Compound & Symmetry & System & Functional & Result \\
\hline
tetragonal copper(II) sulphide & P4$_2$/mmc, no. 131 & +1.5% uniaxial strain along [110] & MACE-MPA-0 (machine-learned potential) & total energy per atom referenced to zero strain 0.256 meV atom⁻¹; σ (uniaxial, tension positive) 0.308 GPa \\
monoclinic Co$_3$NiSi$_4$ & P2$_1$, no. 4 & +3% biaxial strain in the (100) plane & PET-OMat-S (machine-learned potential) & total energy per atom referenced to zero strain 20.44 meV atom⁻¹; mean in-plane stress (negative in compression) 9.483 GPa \\
trigonal Sn$_5$SiGe$_6$ & P3m1, no. 156 & +3% biaxial strain in the (11-20) plane & PET-OMat-S (machine-learned potential) & total energy per atom referenced to zero strain 14.97 meV atom⁻¹; mean in-plane stress (negative in compression) 2.688 GPa \\
wurtzite magnesium monoxide & P6$_3$mc, no. 186 & +2.25% shear strain between [1-100] and [11-20] & GGA-PBEsol & total energy per atom referenced to zero strain 0.900 meV atom⁻¹; shear stress σ$_s$ 1.015 GPa \\